Calculated properties

Within r2SCAN, the Zr-Ti-Rh compound ZrTi₂Rh (space group No. 71) is found to have a magnetization M of 0.00 μ_B/atom.